First-principles data

Task: estimate the rev-vdW-DF2 result for a (001)-oriented Al2CuTi3 surface (space group No. 10) (film thickness 13.7 Å) (remark: doubtful: it includes the strain energy of another functional's geometry).
Answer: surface energy 1.95 J/m2

Q: What does HSE06 give for a (11-20)-oriented Ru3Nb2Ti surface (space group No. 164) (film thickness 8.8 Å)?
A: The calculated band gap is 0.00 eV.

Q: What does r2SCAN give for Bi4PdRh (space group No. 123)?
A: The density of states within about 0.4 eV of the Fermi level is 0.507 states/eV per atom, the shear modulus (Hill average) is 23.84 GPa, the Young's modulus (Hill average) is 65.51 GPa, the elastic constant C11 is 118.3 GPa, the elastic constant C12 is 80.81 GPa and the elastic constant C13 is 62.17 GPa.

Q: What does r2SCAN give for Cd substituting for Al (site 1 of 2) in ScInAl2N4 (space group Pmm2) (1 in 8)?
A: The lattice constant a is 3.068 Å, the lattice constant b is 4.444 Å, the lattice constant c is 6.156 Å, the mean distance from the doped site to its 6 nearest neighbours is 2.272 Å and the change in volume per atom is 3.001 %.